According to rev-vdW-DF2//r2SCAN+rVV10, the reaction O-Ru(EtCp)* + H2O → O-Ru(OH)* + EtCpH (co-reactant's ligand exchange; following O-H* + Ru(EtCp)(dmpd) → O-Ru(EtCp)* + Hdmpd; the grafted Ru is bonded to one O and one OH of the surface; dmpd = 2,4-dimethylpentadienyl) on SiO₂(101) surface (α-cristobalite) bearing 4.9 OH/nm² as single silanols (A = 1.63 nm² per surface cell) (remark: not checked against measurements) has an E_ads before reaction (negative = bound) of -0.87 eV, a reaction energy from separated reactants to separated products of 3.09 eV, an E(separated products, best site found) − E(separated reactants) of 3.07 eV, a reaction energy to the adsorbed product state, referenced to the separated reactants, before desorption of -0.19 eV and an E_des of the gaseous product of 3.28 eV.
At the r2SCAN+rVV10 level, a freestanding (101)-oriented Hf₀.₅Zr₀.₅O₂ thin film 8 cation layers thick, cut from the ferroelectric orthorhombic Pca2_1 phase (polar c axis, alternating Hf/Zr planes, Cl⁻ and H⁺ added to the positive and negative faces respectively, 1 of each per 37 Å² surface cell) (remark: not checked against measurements) shows an average bond distance in metal layer 7 counting from the positively polarised surface of 2.134 angstrom and an average bond distance in metal layer 8 counting from the positively polarised surface of 2.071 angstrom.
According to LAK on r2SCAN geometries, an O atom (bonded to 1 In, 1 Ga and 1 Zn; 2.88 Å from the defect) at an O vacancy holding one H (charge +1; as H on metal; the missing O was bonded to 2 In, 1 Ga and 1 Zn; nearest metals Ga at 2.0 Å, In at 2.3 Å, Zn at 2.3 Å, In at 2.4 Å and Zn at 3.3 Å) in amorphous InGaZnO4 (remark: such values missed their lab check; a learned potential made the glass) has a ¹⁷O quadrupolar coupling constant C_Q of 3.79 MHz.
At the r2SCAN-D4//ωB97X-D3(BJ) level, the gas-phase dissociative electron attachment e⁻ + iPrCpH → C8H11 (SMILES C[C](C)C1=CC=CC1) + H⁻ (parent molecule: 1-isopropylcyclopentadiene) (remark: not checked against measurements) shows a thermochemical reaction threshold ΔE(0 K) of 2.22 eV.
According to HSE06 (relaxed in HSE06), oxygen vacancy in amorphous indium–gallium oxide (In:Ga atomic ratio 1:5) (remark: a learned potential made the glass; not checked against measurements; only 12 of 32 sites gave a value; in r2SCAN it would probably ionise first at most sites; a larger cell would probably lower r2SCAN's barrier at most sites) has a standard deviation across sites of the minimum activation energy for a single vacancy jump, in the 0 charge state of 0.69 eV.
According to ωB97X-D3(BJ), the gas-phase reaction MoO2Br2 + Si(OH)(NH2)3 → MoO(OSi(NH2)3)(OH)Br2 (second reactant: a molecular model of a silanol on nitride; surface modeled: silicon nitride) (remark: the new group bends back onto the metal, which a surface may not allow) has a Hirshfeld (stockholder) charge of molybdenum in the product of 0.87 e.
At the r2SCAN+rVV10 level, a Ta atom (in Cl4Ta; bonded to 4 Cl, and to 2 O of the surface) of reacted TaCl5 (split into Cl4Ta (on Mo and O) and Cl (on Mo)) on p(2×1)-O/Mo(110) (0.5 ML, threefold hollow) (adsorbed at an areal density of 0.89/nm²) (remark: other products may be lower) shows a length of the shortest tantalum–chlorine bond of 2.31 angstrom, a longest Ta–Cl bond length of 2.55 angstrom, a closest Ta–O contact distance to the surface of 1.97 angstrom, a length of the longest bond from tantalum to surface oxygen of 2.00 angstrom and a vertical distance above the highest heavy atom of the adsorbate-free surface of 1.4 angstrom.
According to optB88-vdW//rev-vdW-DF2, detachment of the CH₂CHCHCHCHCH ring from Ru(cyclo[CH₂CHCHCHCHCH])(C₆H₆)* on Ru(101̄1), with the ring and Ru(C₆H₆) both remaining adsorbed (remark: the same calculation in rev-vdW-DF2 missed its lab check) has an activation barrier relative to the adsorbed reactant of 0.29 eV.
At the r2SCAN-D4//ωB97X-D3(BJ) level, the gas-phase dissociative ionization e⁻ + HfEtCl3 → HfEtCl2⁺ (rearranged) + Cl + 2 e⁻ (remark: not checked against measurements) shows a thermochemical reaction threshold ΔE(0 K) of 12.16 eV.
According to rev-vdW-DF2, SiH3SiH2 adsorbed on Si/Ti-terminated C54-TiSi2(131) (axes a < b < c) (remark: an adsorbate has partly split) has a net adsorbate charge (Bader partitioning of the electron density) of -0.81 e, a Δφ on adsorption at 1.11 nm² per adsorbate of 0.15 eV and a largest harmonic frequency of the adsorbed species of 2124 cm⁻¹.
According to RPBE//rev-vdW-DF2, SiF overlayer on Rh(111) (in-plane cell area 1.01 nm²) (remark: the surface itself rearranges; at best metastable in rev-vdW-DF2) has a mean formation energy per adsorbate at 15.9 per nm², referenced to HF(g), SiH₄(g) and H₂(g) of -1.15 eV.
At the PBEsol on HSE06 geometries level, Al substituting for Si in beta-Si₃N₄ (charge 0, spin 1/2, about Cs symmetry, nucleus: Si with 4 N at 1.73 to 1.74 Å, 3.36 Å from the atom with the most spin, mean of 4 alike) (remark: the isotropic part lacks core polarization) shows an isotropic hyperfine constant a(²⁹Si) of 4.17 MHz and an axial spin-dipolar term b of the ²⁹Si A-tensor (A∥ = a_iso + 2b) of -0.34 MHz.